According to r²SCAN, cubic Sr₂ScNbO₆ (Fm3̄m, No. 225) has a ΔHf of -3.40 eV per atom.

At the r2SCAN+rVV10 level, orthorhombic Rb₃Mn₂As₂Cl (Cmcm, No. 63) shows a ΔHf of -1.03 eV per atom.

According to r²SCAN, tetragonal Pd₂CdTl (P4/mmm, No. 123) has a ΔHf of -0.29 eV per atom.

At the r²SCAN level, orthorhombic Rb₃CuO₃ (Cmcm, No. 63) shows a ΔHf of -1.13 eV per atom.

At the r2SCAN+rVV10 level, monoclinic Fr₂ZrCdPo₄ (C2, No. 5) shows a ΔHf of -0.83 eV per atom.

According to r2SCAN+rVV10, orthorhombic KBF₂(OH)₂ (P2₁2₁2₁, No. 19) has a ΔHf of -2.27 eV per atom.

According to r2SCAN+U, K3MoAsF5 (P-1) has a ΔHf of -2.49 eV per atom.

At the r2SCAN+U+rVV10 level, α-Sr2VO4 (I4/mmm) shows a ΔHf of -3.03 eV per atom.